First-principles data

Calculations on the reaction C3H3N2* + H* → imidazole at a full inhibitor layer of imidazole (bound by imidazole + OH* → C3H3N2* + H2O; 3.3 per nm²) on a-HfO₂ (6.7 OH/nm²) (1.19 nm² of surface per supercell) with transition-state theory on rev-vdW-DF2//r2SCAN+rVV10 (remark: r2SCAN+rVV10 missed its lab check on layers' densities and losses; one patch of a glass that a learned potential made) yield a log10(k_f/s⁻¹) at 250 °C of 12.5.
Calculations on (ethylcyclopentadienyl)(pyrrolyl)ruthenium adsorbed on a full inhibitor layer of bis(dimethylamino)dimethylsilane (bound by SiMe2(NMe2)2 → SiC4H12N* + C2H6N*; 1.1 per nm²) on bare TiN(100) (1.78 nm² cell, gas at 10 Pa) with transition-state theory on rev-vdW-DF2//r2SCAN+rVV10 (remark: not checked against measurements; its electronic state is in doubt; with estimated vibrations) yield a base-10 logarithm of the equilibrium fractional coverage of the intact adsorbate at 250 °C, without reactions of -9.7.